Formula, Symmetry, Functional, Result
AlSnSbO₆, P3̄1c, r²SCAN shifted to the HSE06 gap, direct-transition absorption onset at α = 1 × 10⁴ cm⁻¹ 3.68 eV; computed excess of the optical onset over the energy gap 0.12 eV; direct-transition absorption onset at α = 10 × 10⁴ cm⁻¹ 5.77 eV; coefficient of direct absorption for 589 nm light 0.00 per μm; maximum theoretical PV efficiency for a 0.5-micrometer-thick absorber (direct absorption only) 0.6 %
Ca2Au2Ga, C2/m, r2SCAN, average Bader volume of Ca 14.7 Å^3; average Bader volume of Au 33.6 Å^3; average Bader volume of Ga 19.7 Å^3
HfTi₂O₆, C2/m, r2SCAN, electric field gradient Vzz at Hf 42.9 ×10²¹ V/m²; EFG asymmetry (Hf) 0.16; Hf quadrupolar coupling constant CQ (absolute value) 3492 MHz; highest pure quadrupole resonance frequency of hafnium 746 MHz; electric field gradient Vzz at Ti 3.07 ×10²¹ V/m²; EFG asymmetry (Ti) 0.65
MnPt9In2, P4/mmm, r2SCAN, Drude plasma frequency 4.33 eV; RMS Fermi velocity 3.60 ×10⁵ m/s; product of electrical resistivity ρ and carrier mean free path λ 10.6 ×10⁻¹⁶ Ω m²; minimum unscreened plasma frequency 3.73 eV; plasma frequency along the direction where it is highest 4.61 eV; ρ0λ along the best axis 9.47 ×10⁻¹⁶ Ω m²